First-principles data

With r2SCAN+rVV10, we obtain for GdBrF2 [R-3m, No. 166] a site magnetic moment (max.) of 6.88 Bohr magnetons, a μ_0M_s of 1.13 T and a FM stabilisation energy against the most favourable competing order of 0.0 meV per magnetic atom.
Calculations on LuRhPdBi [F-43m, No. 216] with r²SCAN yield a total magnetic moment per atom of 0.00 μB per atom.
With GW (G₀W₀@r2SCAN), we obtain for KInS2 [R-3m, No. 166] (start: r²SCAN) a calculated band gap E_g of 3.25 eV.
Calculations on Li2MgO2 [P2_1/c, No. 14] with HSE yield a calculated band gap E_g of 5.80 eV.
With r²SCAN, we obtain for CuFeSeS [Pna2_1, No. 33] a formation enthalpy of -0.44 eV/atom.
With r2SCAN+rVV10, we obtain for Cs2LaLuO4 [P-3m1, No. 164] a formation enthalpy of -2.87 eV/atom.
With r²SCAN, we obtain for SrZnO2 [Pnma] a total magnetic moment per atom of 0.00 μB per atom.
Calculations on Ca2Cu3O2Cl4 [I4/mmm, No. 139] with r2SCAN+rVV10 yield a calculated E_g^dir of 1.26 eV.